First-principles data

* Sn2TiS4TeSe (Cm): r2SCAN+rVV10 (remark: doubtful: it includes the strain energy of another functional's geometry) formation energy per atom -0.73 eV/atom